First-principles data

GGA-PBEsol gives LaAlO₃ (space group I4/mcm, tetragonal) (at 2 GPa) an enthalpy relative to the Imma structure of 0.150 meV/atom.